First-principles data

amorphous InGaZnO4, Ga atom (bonded to 5 O; 3.02 Å from the defect) at an O vacancy holding two H (charge +2; as one H on metal and a hydroxyl; the missing O was bonded to 2 Ga and 1 Zn; nearest metals Ga at 1.8 Å, Ga at 1.9 Å, Zn at 2.5 Å, Zn at 3.9 Å and Ga at 3.9 Å) by HSE06 on r2SCAN geometries (remark: such values missed their lab check; a learned potential made the glass) → ⁷¹Ga quadrupole coupling C_Q (eQV_zz/h) 13.5 MHz